DFT results

## SnBeSb2, (110) film, ~11 Å thick, indexed on the ordered crystal's axes
HSE06 results
calculated band gap: 0.3 eV

## cubic Al2Y6O in Fm-3m, #225, (111) surface, 21.8 Å slab
HISS results
calculated band gap: 0.0 eV